1. ordered In₀.₈Ga₀.₂N (I4̄, tetragonal): PET-OMat-S (machine-learned potential) volume 15.1 Å³ per atom